{"compound": "CaZrNb₂O₈", "space_group": "I-4m2", "system": "+4.5% shear deformation between [110] and [001]", "method": "r2SCAN meta-GGA", "median optical transition energy E_med [eV]": 8.105, "strain energy per atom [meV per atom]": 2.156, "shearing stress [GPa]": 1.139}